Q: What does TASK give for missing O atom with N added, near the boundary of amorphous SiO2 on amorphous InGaZnO4 (0.7 Å into the amorphous InGaZnO4 from interface 2) (remark: one site in one model; shallow levels aren't counted)?
A: The stable charge with the Fermi level at the VBM of amorphous InGaZnO4 is 2 e and the stable charge with the Fermi level at the CBM of amorphous InGaZnO4 is -1 e.

Q: What does HISS give for missing O atom with S added, near the boundary of amorphous Al2O3 on amorphous InGaZnO4 (1.2 Å into the amorphous Al2O3 from interface 1) (remark: one site in one model; shallow levels aren't counted)?
A: The stable charge with the Fermi level at the VBM of amorphous InGaZnO4 is 2 e and the stable charge with the Fermi level at the CBM of amorphous InGaZnO4 is 0.00 e.